{"formula": "NiMn3", "sg": "Pmmn, #59", "xc": "r2SCAN", "atomic volume [Å³ per atom]": 13}
{"formula": "Re2CoO8", "sg": "P-3m1, #164", "xc": "r2SCAN+U+rVV10", "cobalt 3d occupation number per atom": 7.1, "centroid of the occupied Co 3d PDOS (E_VBM = 0) [eV]": -2.38, "rhenium 5d occupation number per atom": 3.9, "centroid of the occupied Re 5d PDOS (E_VBM = 0) [eV]": -5.37, "oxygen 2p occupation number per atom": 4.7, "centroid of the occupied O 2p PDOS (E_VBM = 0) [eV]": -3.24}
{"formula": "LaCaB12", "sg": "P4/mmm, #123", "xc": "r2SCAN", "PDOS(EF) of calcium 3d orbitals per eV per atom of Ca": 0.10, "PDOS(EF) of lanthanum 5d orbitals per eV per atom of La": 0.32, "PDOS(EF) of lanthanum 4f orbitals per eV per atom of La": 0.099, "PDOS(EF) of boron 2p orbitals per eV per atom of B": 0.043}
{"formula": "BaSrHfNbO6", "sg": "F-43m", "xc": "r2SCAN", "calculated Eg (with SOC) [eV]": 0.00}